MgPb<sub>3</sub> (11-20) [P-6m2, #187], 7.0 Å film by PBEsol (remark: doubtful: it includes the strain energy of another functional's geometry) => specific surface energy 0.41 J/m²
ordered Cs<sub>0.5</sub>Rb<sub>0.5</sub>F (11-20) [R-3m, #166], 6.3 Å film by PET-OMAD-S (machine-learned potential) => specific surface energy 0.30 J/m²